Crystal & Symmetry & System & Method & Density of states within about 0.4 eV of the Fermi level [states/eV per atom] \\
\hline
In3Al2N4As & Cm & Ge(Al) (next to 1 N), 1/6 substitution & r2SCAN+SOC & 0.063 \\